First-principles data

Within r²SCAN+U, the MgCo2(PO4)2 (010) surface [P21/c] (terminated by CoO (out of CoO2), with PO, O (out of CoO2) and O beneath) is found to have an empty surface states below conduction bottom of 2.11 eV and a tensile surface stress averaged over directions of 0.0 N/m.
the Ni(BF4)F (010) surface [C2/c] (terminated by 2 F, with B beneath) was studied in r²SCAN+U, where its empty surface states below conduction bottom equals 0.55 eV and its tensile surface stress averaged over directions equals 0.4 N/m.
Within r²SCAN+rVV10, the intermetallic SrMg2Bi2 (0001) surface [P-3m1] (Mg-terminated, with Bi beneath) is found to have an empty surface states below conduction bottom of 0.14 eV and a tensile surface stress averaged over directions of 0.3 N/m.
the Sr3BCNCl2 (100) surface [Pnma] (Cl-terminated, with Cl beneath) was studied in r2SCAN, where its empty surface states below conduction bottom equals 0.21 eV and its tensile surface stress averaged over directions equals 0.1 N/m.
The (100) surface of HfO2 [P42/nmc] (ending in half a plane of HfO2 over HfO2) was studied in r2SCAN, where its empty surface states below conduction bottom equals 0.35 eV and its tensile surface stress averaged over directions equals 4.5 N/m.
Within r²SCAN+U, the (110) surface of LiFe2F6 [P42nm] (ending in 3 F over Li2Fe4F6) is found to have an empty surface states below conduction bottom of 0.17 eV and a tensile surface stress averaged over directions of 1.1 N/m.
The (001) facet of europium palladium hydride (Eu2PdH4) [Pnma] (Eu-terminated, with 2 H beneath) was studied in r2SCAN, where its empty surface states below conduction bottom equals 0.20 eV and its tensile surface stress averaged over directions equals 0.5 N/m.
The (001) facet of chromium tantalum fluoride (CrTaF6) [I4/mmm] (F-terminated, with CrTaF4 beneath) was studied in r2SCAN, where its empty surface states below conduction bottom equals 0.12 eV and its tensile surface stress averaged over directions equals 0.3 N/m.